DFT results

monoclinic As2Se3 (P2_1/c), O at an interstitial site; HSE06; dNN(O–Se) at q = 0: 1.79 Å; dNN(O–As) at q = -2: 1.77 Å